An In atom (bonded to 4 O; to 5 O without the defect; 3.81 Å from the defect) at an O vacancy holding two H (charge 0; as two H on metals; the missing O was bonded to 2 Ga and 1 Zn; nearest metals Zn at 1.8 Å, Ga at 2.0 Å, Ga at 2.2 Å, In at 3.6 Å and Zn at 3.7 Å) in amorphous InGaZnO4 (cooled at 270 K/ps) was studied in LAK on r2SCAN geometries (remark: such values missed their lab check, which had only other elements; a learned potential made the glass; includes a lasting rearrangement of the glass), where its ¹¹⁵In nuclear quadrupole coupling constant (C_Q) equals -307 MHz.